crystal	space group	method	remark	B0 [GPa]
intermetallic Nb2WTa5	Imm2	MACE-MPA-0 (machine-learned potential)	-	212
intermetallic Co2MnAl4	I4mm	DFT (PBEsol)	not the ground state; doubtful	143
Al1 K1 O6 Pb1 Sn1	R3	MACE-MPA-0 (machine-learned potential)	-	113
NbMo8	I4/mmm	PET-OMat-S (machine-learned potential)	-	239
Sb8SeS5Te6	Pm	PET-OMat-S+D3(BJ) (machine-learned potential)	-	29
tin silicide (SnSi3)	P-4m2	GFN1-xTB (tight binding)	-	80
Sc2FeAl4Ga2	I4/mmm	r2SCAN meta-GGA	-	95
barium europium titanium oxide (Ba3EuTi4O10)	I4/mmm	MACE-MPA-0 (machine-learned potential)	-	116